Calculated properties

We ran r2SCAN meta-GGA on CSi4 [Imm2] (+3% biaxial strain in the (001) plane) (remark: doubtful: the k-mesh, or the interpolation on it, may be too coarse) and found that its electronic density of states near the Fermi level (within about 0.2 eV) is 0.036 states/eV per atom.

We ran DFT-LDA on YNi2Zn [Pmma] (+1.2% shear strain between [100] and [001]) and found that its electronic density of states near the Fermi level (within about 0.2 eV) is 0.706 states/eV per atom.

We ran vdW-DF3-opt2 on HgSnSeTe [R3m] and found that its electronic density of states near the Fermi level (within about 0.2 eV) is 0.415 states/eV per atom and its average electron speed at the Fermi level is 7.560 10⁵ m/s.

When BaLaTi2C5 [P4/mmm] is calculated with DFT (PBEsol), the electronic density of states near the Fermi level (within about 0.2 eV) is 0.448 states/eV per atom, the arithmetic mean of the Voigt and Reuss shear moduli is 54.96 GPa, the E_VRH is 143.7 GPa, the elastic stiffness c11 is 270.9 GPa, the elastic stiffness c12 is 52.29 GPa and the elastic stiffness c13 is 88.68 GPa.

When WAlO4 [Cmmm] (-1.5% uniaxial strain along [010]) is calculated with HSE06 hybrid DFT, the electronic density of states near the Fermi level (within about 0.2 eV) is 0.057 states/eV per atom, the strain energy is 2.796 meV/atom and the uniaxial stress (tension positive) is -6.106 GPa.

We ran DFT (PBEsol) on Tm2O2S [P-3m1] and found that its electronic density of states near the Fermi level (within about 0.2 eV) is 2.908 states/eV per atom, its spin polarization near EF is -98.77 % and its maximum spin magnetic moment on a single atom is 1.776 Bohr magnetons.

We ran DFT (PBEsol) on InGa3N3Sb [Cm] (-1.2% biaxial strain parallel to (001)) and found that its electronic density of states near the Fermi level (within about 0.2 eV) is 0.181 states/eV per atom and its average in-plane stress (σxx + σyy)/2 (tensile > 0) is -1.034 GPa.

We ran r²SCAN+D3(BJ) on rocksalt InSb [Fm-3m] and found that its electronic density of states near the Fermi level (within about 0.2 eV) is 0.604 states/eV per atom and its average electron speed at the Fermi level is 9.870 10⁵ m/s.